Computed values

amorphous Si44N62H26 (a model of SiN:H at 20 at.% H concentration), one CO molecule, transition state at the bottleneck of one cell, ring of 9 Si and 9 N atoms, centered 1.26 Å from the nearest atom of the unperturbed glass, shortest contact O–H 2.07 Å
functional: r2SCAN+rVV10
remark: the glass is a bond-switching model; for the intact gas, which may also react with the glass
highest harmonic frequency of the guest (host atoms fixed): 1980 1/cm
2nd highest guest harmonic frequency in the frozen-host approximation: 430 1/cm
3rd highest guest harmonic frequency in the frozen-host approximation: 340 1/cm
harmonic vibrational frequency of the guest's 4th highest mode with the glass atoms frozen: 240 1/cm
harmonic vibrational frequency of the guest's 5th highest mode with the glass atoms frozen: 220 1/cm

gas-phase reaction CCl2 → CCl + Cl
functional: a collision-limit estimate on r2SCAN-D4//PBE0-D3(BJ)
remark: not checked against measurements
maximum possible log10 k∞ at 200 °C, k∞ in s⁻¹: -19.8
maximum possible log10 k∞ at 300 °C, k∞ in s⁻¹: -13.5
maximum possible log10 k∞ at 400 °C, k∞ in s⁻¹: -9.1